First-principles data

We ran BEEF-vdW on rev-vdW-DF2 geometries on an ordered monolayer of the alcohol C8H18O (R-OH → RO* + ½ H2, R = octyl) on uncoated NiAl(110) substrate (remark: not checked against measurements; a small difference, which magnifies errors) and found that its ΔE_rxn per additional molecule for a coverage change from 3.46 to 4.33 nm⁻² (exothermic if negative) is -1.2 eV.

We ran rev-vdW-DF2 on an ordered monolayer of C6H6O (R-OH → RO* + H*, R = phenyl, H* on a surface anion) on bare (-111)-oriented monoclinic ZrO2 surface (remark: not checked against measurements; a small difference, which magnifies errors) and found that its ΔE_rxn per additional molecule for a coverage change from 2.25 to 4.51 nm⁻² (exothermic if negative) is -1.0 eV.